Compound  Symmetry  Case  Theory  Reaction energy for H2 release in the random phase approximation [eV per molecule]
Sr2CaH6  P-62m  reaction: release_H2  the RPA on a reaction (on r²SCAN's orbitals)  1.92
trigonal CrLiK2H6  P-3m1  -  the RPA on a reaction (on r²SCAN's orbitals)  0.42
Y7Zn2H10  I4/mmm  -  the RPA on a reaction (on r²SCAN's orbitals)  2.28
orthorhombic LiNa4H5  Immm  -  the RPA on a reaction (on r²SCAN's orbitals)  1.15